## FeCoPtNi (#47)
PBEsol results
DOS within ~0.2 eV of EF: 0.714 states/eV per atom
spin polarisation near the Fermi level: -41.28 %
max. atomic spin moment ms: 2.844 μB

## Ag3Sb (#187), -2% (0001) biaxial strain
PBEsol results
lattice strain Δd/d0 of the (0001) planes: 1.861 %

## Ta5Co4P4 (#87)
PBE results
atomic volume: 13 Å³ per atom

## AgNiCu2 (#166), with the lattice vectors of CoNiCu2
PBEsol results
mean nearest-neighbour (NN) spacing: 2.406 Å
average of the 12 shortest interatomic distances from the Ag site: 2.541 Å

## ordered In0.5Al0.5Sb (#156), sheared by +3.6% between the [11-20] and [0001] axes
PET-OMat-S (machine-learned potential) results
remark: without LO-TO splitting
ω_max(Γ): 289 cm-1

## LuGaO3 (#194), uniaxial strain ∥ [1-100]: -3.6%
MACE-MPA-0+D3(BJ) (machine-learned potential) results
softest optical mode frequency at q = 0 (negative if unstable): 72.07 cm-1

## Pb2AlTaO6 (#123)
PBEsol results
remark: doubtful
electron effective mass m*: 0.41 m_0

## ordered Sc0.5In0.5N (#123)
HSE06 results
calculated E_gap: 1.7 eV

## TaSbS5 (#107)
MACE-MPA-0 (machine-learned potential) results
remark: without LO-TO splitting
ω_max(Γ): 443 cm-1

## Dy3Cr2Si2As (#63)
PBE results
a-axis lattice constant: 4.142 Å
lattice parameter b: 10.89 Å
c: 13.79 Å

## AgCuBr2 (#156), +1.5% (0001) biaxial strain
optB88-vdW results
electron effective mass m*: 0.18 m_0

## WMoSe2Te2 (Pm), +2% uniaxial strain along [100]
rev-vdW-DF2 results
DOS within ~0.4 eV of EF: 0.331 states/eV per atom
E_strained − E_unstrained: 4.171 meV per atom
uniaxial tensile stress (negative in compression): 2.834 GPa